Computed values

We ran DFT-PBEsol on a Ti dopant on a vanadium site (site 4 of 4) in RhV₁₅ [Pm3̄m] (1-in-30 replacement) and found that its energy of substitution is 0.2 eV.